Calculated properties

LDA predicts that a (11-20) film of TaNi2P2 (about 15 Å thick (on the ordered crystal's own axes), with Pt for the outermost Ni) has a computed band gap of 0.00 eV.
r2SCAN+rVV10 predicts that monoclinic Si4TiV(001) in C2/m, No. 12 (14.2 Å film) has a computed band gap of 0.00 eV.
HSE06 gives orthorhombic AsGaInN(110) in Pmc21, No. 26 (16.4 Å film) a computed band gap of 0.93 eV.
r2SCAN gives hexagonal FeGaIr(10-10) in P-62m, No. 189 (4.1 Å film) a computed band gap of 0.00 eV.